Calculated properties

1. Sr2InVO5 [Ima2, no. 46]: PBE+U formation energy -2.63 eV/atom
2. TaAsBr [P-3m1, no. 164]: DFT (LDA) formation energy -0.55 eV/atom